Calculated properties

| compound | symmetry | case | theory | result |
|---|---|---|---|---|
| rock-salt gadolinium monophosphide(001) surface | - | 11.3 Å thick layer | PBEsol+SOC | net magnetization 3.47 μ_B/atom |
| monoclinic In$_2$SnGeTe$_4$ | P2/m, monoclinic | substitutional Si impurity at the Ge site, 1-in-4 replacement | DFT-r2SCAN | lattice constant a 7.564 Å; lattice parameter b 4.389 Å; c lattice constant 7.585 Å; mean distance between the dopant and its 6 nearest neighbours 2.981 Å; volume change per atom -0.377 % |
| tetragonal Ba$_2$AuAg$_3$Sn$_4$ | P-4m2, tetragonal | - | DFT-PBEsol | DOS within ~0.4 eV of E$_F$ 0.473 states/eV per atom |
| orthorhombic CaCu$_2$O$_3$ | Pmmn, orthorhombic | substitutional Ge impurity at the O site (3-fold site), 1-in-24 replacement | DFT-r2SCAN | lattice constant a 4.472 Å; lattice parameter b 9.642 Å; c lattice constant 3.584 Å; mean distance between the dopant and its 3 nearest neighbours 2.142 Å; volume change per atom 5.955 % |
| orthorhombic CaAuIn(100) surface | Pnma, orthorhombic | 10.9 Å thick layer | DFT-r2SCAN | surface energy γ 0.90 J/m² |
| tetragonal BeGaAlSe$_4$ | I-4, tetragonal | substitutional In impurity at the Al site, 1-in-8 replacement | r²SCANh | theoretical widest band gap in the vicinity of the Fermi level 2.736 eV; theoretical HOMO-LUMO gap 2.736 eV |
| SrCa5O6 | C2/m | - | HSE06+BSE | index of refraction at 589 nm (excitons included) 1.981 |
| monoclinic Pd$_3$Au$_4$Cu(010) surface | C2/m, monoclinic | 6.0 Å thick layer | PET-MAD-S 1.6 (machine-learned potential) | surface energy γ 1.36 J/m² |